Computed values

orthorhombic AgHg2InSe4 (#40) was studied in LDA (remark: doubtful: it includes the strain energy of another functional's geometry), where its E_form equals -0.26 eV per atom.

Within LDA, orthorhombic Y3NbO7 (#62) (remark: doubtful: it includes the strain energy of another functional's geometry) is found to have an E_form of -3.77 eV per atom.

orthorhombic TiCoGe (#62) was studied in N12, where its E_form equals -0.80 eV per atom.

cubic IrIn4 (#229) was studied in MS0, where its E_form equals -0.04 eV per atom.

Ni3Ag6Sn2Bi (P3m1) was studied in HSE06, where its E_form equals 0.07 eV per atom.

CsPbBr3 (I4/mcm) was studied in r2SCAN (remark: doubtful: it includes the strain energy of another functional's geometry), where its E_form equals -1.62 eV per atom.

Within r2SCAN, orthorhombic VRhCoIr (#47) (remark: doubtful: it includes the strain energy of another functional's geometry) is found to have an E_form of -0.31 eV per atom.

tetragonal Sr3Sc2O6 (#139) was studied in MACE-MPA-0 (machine-learned potential), where its E_form equals -3.24 eV per atom.

trigonal Hf3S4Te2 (#156) was studied in HSE06+D3(BJ) (remark: doubtful: it includes the strain energy of another functional's geometry), where its E_form equals -1.54 eV per atom.

cubic LaAg5 (#216) was studied in optB86b-vdW (remark: doubtful: it includes the strain energy of another functional's geometry), where its E_form equals -0.20 eV per atom.

orthorhombic C10H4F2O2Te (#62) was studied in r²SCAN+D3(BJ), where its E_form equals -0.25 eV per atom.

Within r2SCAN, TiO2 (I41/amd) is found to have an E_form of -3.22 eV per atom. Experimentally, TiO2 (phase not stated) has a formation enthalpy of -944.7 kJ/mol (from enthalpy of combustion of the metal).

tetragonal BaCu2P2 (#139) was studied in LDA (remark: doubtful: it includes the strain energy of another functional's geometry), where its E_form equals -0.59 eV per atom.

monoclinic C6F4Cl2 (#14) was studied in r²SCAN+D3(BJ)-ATM, where its E_form equals -0.71 eV per atom.

Pt3AlNi4 (Pmm2) was studied in MACE-MPA-0 (machine-learned potential), where its E_form equals -0.27 eV per atom.

KLiSeO4 (Imm2) (Imm2 order) was studied in HSE06 (remark: doubtful: it includes the strain energy of another functional's geometry), where its E_form equals -1.15 eV per atom.